Calculated properties

## HfO2: polar orthorhombic HfO2 with 1 Al added, and 1 Hf and 2 O removed, in charge state +1, structure c3fa22
PBEsol results
total energy change from the initial state: -0.15 eV

## Si: silicon with 1 F and 1 Sn added, and 3 Si removed, in charge state −1, structure b63c07
PBEsol results
total energy change from the initial state: -0.99 eV